## SnHf2MoS8 [C2/m], neutral Hf vacancy defect (v_Hf), 24-atom cell, from the pure elements
DFT (r2SCAN) results
defect formation energy: 7.19 eV

## Nb3Mo5CN7 [Pm], neutral Mo vacancy defect (v_Mo) (site 1 of 5), 32-atom cell, from the pure elements
DFT (PBEsol) results
defect formation energy: 3.79 eV

## MgY2HfO6 [R3], neutral Mg-on-Hf antisite, 40-atom cell, from the pure elements
r²SCAN+D3(BJ) results
defect formation energy: 8.10 eV

## Ca2InGaN2 [P4mm], neutral H interstitial (H_i), 24-atom cell, from the pure elements
PET-MAD-S 1.6 (machine-learned potential) results
defect formation energy: -0.37 eV

## Mg2ScSbO6 [R3], neutral Sb-on-Mg antisite (site 2 of 2), 40-atom cell, from the pure elements
DFT-LDA results
remark: doubtful: it includes the strain energy of another functional's geometry
defect formation energy: 6.40 eV

## Y4RuPt3 [P4/mmm], neutral Pt vacancy (site 1 of 2), 32-atom cell, from the pure elements
DFT (PBEsol) results
defect formation energy: 2.12 eV

## FeNi6Ge [P4/mmm], neutral Ni vacancy defect (v_Ni) (next to 2 Fe, 2 Ge and 8 Ni), 32-atom cell, from the pure elements
vdW-DF2 results
remark: doubtful: it includes the strain energy of another functional's geometry
defect formation energy: 0.17 eV

## Zn4S2SeTe [Pmm2], neutral Se antisite on the Te site (Se_Te), 32-atom cell, from the pure elements
hybrid DFT (HSE06) results
remark: doubtful: it includes the strain energy of another functional's geometry
defect formation energy: -0.78 eV

## Te3Se4 [C2/m], neutral Se vacancy defect (v_Se) (3-fold site), 35-atom cell, Te-rich
PET-OMat-S+D3(BJ) (machine-learned potential) results
remark: doubtful: the cells may differ in a second way, such as a distortion that only some of them made, so their differences needn't come from the stated change
defect formation energy: 0.82 eV

## In6PAs2Sb3 [Cm], neutral As vacancy defect (v_As) (site 2 of 2), 24-atom cell, from the pure elements
DFT (PBEsol) results
remark: doubtful: it relaxed to a cell whose proportions differ from the given one's by over 8%
defect formation energy: 1.99 eV

## BaCuSn [P-6m2], neutral Ba vacancy defect (v_Ba), 24-atom cell, from the pure elements
PET-OMat-S (machine-learned potential) results
defect formation energy: 2.83 eV

## MgYIr4 [F-43m], neutral Y antisite on the Ir site (Y_Ir), 24-atom cell, from the pure elements
DFT (r2SCAN) results
defect formation energy: 1.15 eV

## Sc3As2Te [I4/mmm], neutral As vacancy defect (v_As), 30-atom cell, from the pure elements
BEEF-vdW results
remark: doubtful: it includes the strain energy of another functional's geometry
defect formation energy: 3.34 eV

## CdIn2SiAs4 [I-42m], neutral Cd antisite on the In site (Cd_In), 32-atom cell, from the pure elements
hybrid DFT (HSE06) results
remark: doubtful: it includes the strain energy of another functional's geometry
defect formation energy: 1.15 eV

## PtPd14Bi [Amm2], neutral Pd vacancy defect (v_Pd) (site 6 of 7), 32-atom cell, from the pure elements
hybrid DFT (HSE06) results
remark: doubtful: it includes the strain energy of another functional's geometry
defect formation energy: 0.89 eV

## MgNi2Al [Fm-3m], neutral Ni antisite on the Al site (Ni_Al), 32-atom cell, from the pure elements
DFT (PBEsol) results
defect formation energy: 1.59 eV